When MnZnPI (space group Cm) (+0.75% biaxial strain in the (010) plane) is calculated with GGA-PBE, the magnetic moment is 0.00 μB per atom.
We ran GGA-PBE on MnFeNi2 (space group Pmmm) (-3.6% uniaxial strain along [001]) and found that its magnetic moment is 1.77 μB per atom.
We ran AM05 on NiMnSb (space group I-4m2) (remark: not the ground state) and found that its magnetic moment is 0.00 μB per atom. When NiMnSb (cubic, F-43m) is measured, the saturation moment per atom is 1.31 μB (low temperature).
When a sheet of VCl3 (-1.2% biaxial strain in its plane) is calculated with GGA-PBE, the magnetic moment is 0.50 μB per atom.
We ran PBE+U on Cs3CuMnO4 (space group Cmcm) and found that its magnetic moment is 0.44 μB per atom.
We ran GGA-PBEsol on Sr2HfRuO6 (space group I4/m) (-2% biaxial strain in the (100) plane) and found that its magnetic moment is 0.20 μB per atom.
We ran RPBE on TiTaO4 (space group Cmmm) and found that its magnetic moment is 0.10 μB per atom.
We ran LDA on GaVO2Se2 (space group P-6m2) and found that its magnetic moment is 0.07 μB per atom.
When Fe (elemental iron) (space group Im-3m) (+1.6% biaxial strain in the (001) plane) is calculated with r²SCAN, the magnetic moment is 2.49 μB per atom. When unstrained Fe (Im-3m) is measured, the saturation moment per atom is 2.22 μB (ground state).
We ran GGA-PBE on MnAl4 (space group Im-3m) and found that its magnetic moment is 0.00 μB per atom.
We ran HSEsol on AgCrS2 (silver chromium disulfide) (space group R3m) and found that its magnetic moment is 0.75 μB per atom.
We ran r²SCAN on Pb4Mn4PAs3 (space group Pmm2) and found that its magnetic moment is 0.00 μB per atom.
When Fe6GaSn (space group P4/mmm) (at 15 GPa) is calculated with GGA-PBE, the magnetic moment is 1.62 μB per atom.
When Ti2Mn2CdGe7 (space group I-4m2) is calculated with GGA-PBE, the magnetic moment is 0.00 μB per atom.
When CeRhCd2In3 (space group P-4m2) is calculated with GGA-PBEsol, the magnetic moment is 0.09 μB per atom.
We ran PBE+U on RbCdFeF6 (space group Imma) and found that its magnetic moment is 0.00 μB per atom.